First-principles data

* amorphous gallium zinc oxide with an atomic Ga:Zn ratio of 1:5, 12 Ga atoms, undefected host, quenched structure no. 7: DFT-r2SCAN (remark: not checked against measurements; a learned potential made the glass) initial-state contribution to the gallium 1s binding-energy shift, averaged over the 11 atoms bonded to 4 O and referenced to the average of all gallium atoms -0.02 eV
* amorphous In-Ga-Zn-O (In:Ga:Zn = 2:3:1), 36 Ga atoms, undefected host, quenched structure no. 5: DFT-r2SCAN (remark: not checked against measurements; a learned potential made the glass) initial-state contribution to the gallium 1s binding-energy shift, averaged over the 23 atoms bonded to 4 O and referenced to the average of all gallium atoms -0.02 eV, initial-state contribution to the gallium 1s binding-energy shift, averaged over the 13 atoms bonded to 5 O and referenced to the average of all gallium atoms 0.03 eV